Calculated properties

We ran transition-state theory on rev-vdW-DF2//r2SCAN+rVV10 on the reaction O-H* + Hf(NMe2)4 → O-Hf(NMe2)3* + HNMe2 (Hf(NMe2)4 = tetrakis(dimethylamido)hafnium) at a full inhibitor layer of aniline (bound by aniline + OH* → C6H6N* + H2O; 4.2 per nm²), less one molecule per cell, on Cu2O(100) with 5.6 bridging OH/nm² (model of native copper oxide) (at a gas pressure of 10 Pa, in a 1.43 nm² simulation cell) (remark: not checked against measurements; with estimated vibrations) and found that its common logarithm of the net per-site reaction rate in s⁻¹ at 150 °C, competition from other reactions ignored is -17.7, its common logarithm of the net per-site reaction rate in s⁻¹ at 250 °C, competition from other reactions ignored is -15.5 and its common logarithm of the net per-site reaction rate in s⁻¹ at 350 °C, competition from other reactions ignored is -14.1. We ran ωB97M-V//ωB97X-D3(BJ) on the gas-phase dissociative ionization e⁻ + Ni(C2Me2)(CO)3 → Ni(C2Me2)(CO)2⁺ + CO + 2 e⁻ (C2Me2: 2-butyne) (remark: not checked against measurements; far from the other functionals; the double hybrid and the other functionals disagree) and found that its thermodynamic threshold (T = 0 K) is 7.32 eV. When the reaction Ru(tmm)(CO)3 → C7H5O3Ru* + H* (by C-H scission; Ru(tmm)(CO)3 = tricarbonyl(trimethylenemethane)ruthenium) at a full inhibitor layer of acetic acid (bound by AcOH → C2H3O* + O* + ½ H2; 3.9 per nm²), less one molecule per cell, on bare Mo(110) (1.54 nm² cell, gas at 10 Pa) is calculated with transition-state theory on optB88-vdW//r2SCAN+rVV10 (remark: not checked against measurements; assumes that the H is carried off; no path to this product was searched; with estimated vibrations), the common logarithm of the net per-site reaction rate in s⁻¹ at 150 °C, competition from other reactions ignored is -5.6, the common logarithm of the net per-site reaction rate in s⁻¹ at 250 °C, competition from other reactions ignored is -5.1 and the common logarithm of the net per-site reaction rate in s⁻¹ at 350 °C, competition from other reactions ignored is -4.7. When an O atom (bonded to 2 In and 1 Ga; 3.25 Å from the defect) at an O vacancy holding two H (charge 0; as two H on metals; the missing O was bonded to 3 In; nearest metals In at 2.1 Å, In at 2.1 Å, In at 2.1 Å, Ga at 3.2 Å and Zn at 3.7 Å) in amorphous InGaZnO_x (In/Ga/Zn molar ratio 1/2/1) is calculated with r2SCAN meta-GGA (remark: not checked against measurements; a learned potential made the glass; with the core hole its sign may differ), the initial-state contribution to the O 1s binding energy shift from the average over O atoms in the defect-free film is 0.29 eV and the initial-state O 1s core-level binding energy shift relative to the same atom in the defect-free structure is 0.31 eV. We ran DLPNO-CCSD(T)/CBS//B3LYP-D4 plus ωB97M-V/SMD solvation on the splitting of the silicon model compound SiH2(OH)-SiF3 at the Si-Si bond by the F⁻ anion in water (associative pathway, 3 additional explicit waters, etchant concentration 1 mol/L) (remark: this method missed its lab check) and found that its Gibbs energy of the fourth transition state relative to the separated reactants (Si-O forms and H transfer, 25 °C) is 18.7 kJ/mol and its relative free energy of the product complex (PC) at 25 °C, with the sum of the isolated reactants set to zero is -75.3 kJ/mol. When hcp Ru(11-20) substrate with a thin melt-and-quench Al2O3 coating (50×10¹⁴ atoms/cm² in the layer, 2-sample average, 80 Å² lateral cell) is calculated with r2SCAN meta-GGA (remark: a learned potential made the layer), the mean Ru-Al bond length between added atoms and substrate is 2.85 Å and the mean Ru-O bond length between added atoms and substrate is 2.08 Å. When C on In's site at the intrinsic stacking fault on (111) in cubic indium arsenide [#216] (charge state +1) is calculated with r2SCAN (VASP) (remark: not checked against measurements; uncertain by about 0.005 eV from the potential step across the fault), the dopant segregation energy at the site closest to the fault plane, taken from the side of the polar fault with the lower dopant energy, negative values meaning segregation is favored is 0.023 eV and the dopant segregation energy at the most favorable site near the fault, taken from the side of the polar fault with the lower dopant energy, negative values meaning segregation is favored is -0.026 eV. We ran r2SCAN+rVV10 on the reaction In(OiPr)2* + iPrOH(g) → In(OiPr)3* + H* (on O) at a top In atom (originally bonded to 5 O) on clean bixbyite In2O3(111) (1.78 nm² surface cell) (remark: not checked against measurements; a state may be metastable) and found that its ΔE_uptake of the ligand is -0.47 eV.